{"formula": "reaction Cu(acac)2* → Cu(CH3C(O)CHC(CH2)O)(acac)* + H* on Al-terminated θ-CuAl2(001) precovered with 15.9 Al per nm²", "case": "1.83 nm² cell, acac: acetylacetonate", "xc": "harmonic transition-state theory on optB88-vdW//rev-vdW-DF2", "remark": "the same calculation in rev-vdW-DF2 missed its lab check on clean surfaces' barriers; may be too fast, as any rise to the separated fragments isn't counted", "log₁₀ of the surface reaction probability per collision from the gas phase at 300 °C": 0.0}
{"formula": "Si2H6* → SiH3SiH2* + H* on Mo(110) precovered with 4.5 N(CH3)2/nm²", "case": "1.12 nm² cell", "xc": "harmonic transition-state theory on r2SCAN+rVV10//rev-vdW-DF2", "remark": "the same calculation in rev-vdW-DF2 missed its lab check on clean surfaces' barriers; the saddle is mainly another motion than the bond's breaking", "log10 γ (reaction probability per gas-phase collision with the surface, no blocking by the layer, 300 °C)": -8.9}
{"formula": "the reaction Rh(cod)(Cp)* → Rh(cod)* + (Cp)* on Rh(111) precovered with 3.8 NH per nm²", "case": "1.57 nm² cell, cod: 1,5-cyclooctadiene", "xc": "harmonic transition-state theory on r2SCAN+rVV10//rev-vdW-DF2", "remark": "the same calculation in rev-vdW-DF2 missed its lab check on clean surfaces' barriers; any barrier to entering the layer is left out; only an estimate, as no saddle converged; the slab's lower magnetic state isn't used; may be too fast, as any rise to the separated fragments isn't counted", "log10 γ (reaction probability per gas-phase collision with the surface, no blocking by the layer, 300 °C)": -0.7}
{"formula": "the reaction Ru(EtCp)(dmpd)* → Ru(dmpd)* + (EtCp)* on Ru(0001) precovered with 10.1 H per nm²", "case": "1.59 nm² cell, dmpd: 2,4-dimethylpentadienyl", "xc": "harmonic transition-state theory on optB88-vdW//rev-vdW-DF2", "remark": "the same calculation in rev-vdW-DF2 missed its lab check on clean surfaces' barriers; the layer rearranges into a higher form than its reference, and a lower one may exist; the search may have missed a lower arrangement of the layer; any barrier to entering the layer is left out; DFT didn't follow the whole path; the saddle is mainly another motion than the bond's breaking; may be too fast, as any rise to the separated fragments isn't counted", "log10 γ (reaction probability per gas-phase collision with the surface, no blocking by the layer, 300 °C)": -6.6}
{"formula": "surface reaction SiH3F_ads → SiH2F_ads + H_ads on single-crystal Ir(211)", "xc": "harmonic transition-state theory on RPBE//rev-vdW-DF2", "remark": "it probably has a faster way to split; no saddle was found on the path", "log₁₀ of the surface reaction probability per collision from the gas phase at 300 °C": -3.8}